First-principles data

Within r²SCAN, a neutral Nb-on-Rh antisite in tetragonal Nb3Rh [P4/mmm, tetragonal] (cell size N_atoms = 32) is found to have a near-Fermi-level density of states (DOS, window half-width ≈ 0.4 eV) of 0.804 states/eV per atom.